First-principles data

At the r2SCAN+rVV10 level, a C atom (in a molecule with no bond to the surface; bonded to H, 2 C and Hf; one of 5 alike) of intact adsorbed HfCp(NMe2)3 on amorphous SiO2 with 4.1 OH per nm² (coverage 0.69 per nm²) (remark: one small patch, and a learned potential made the glass; the surface is metastable, as it has a lower form; at best metastable, as a reacted form is lower) shows a length of the C–H bond of 1.08 angstrom, a shortest C-C bond distance of 1.41 angstrom, a largest bond length d(C–C) of 1.42 angstrom, a length of the C–Hf bond of 2.51 angstrom and a height above the topmost non-hydrogen atom of the adsorbate-free surface of 4.1 angstrom.